First-principles data

Task: estimate the SevenNet-l3i5 (machine-learned potential) result for Mn1 Si1 Ta4 in P4/mcc.
Answer: volume 16.2 Å³/atom

Q: What does BEEF-vdW give for Pt2Cu3 in Pm?
A: The density of electronic states g(E) within roughly 0.4 eV on either side of the Fermi level is 0.544 states/eV per atom.

Q: What does PBEsol give for Sn4Si9C in Cm?
A: The theoretical band gap is 0.00 eV.

Task: estimate the r2SCAN+D3(BJ) result for Mo substituting for V in a sheet of VSe5 (1 in 6).
Answer: spin polarisation near the Fermi level 24.72 %, net magnetic moment of the simulation cell (spin only) 5.883 μ_B and maximum local spin moment 1.314 μ_B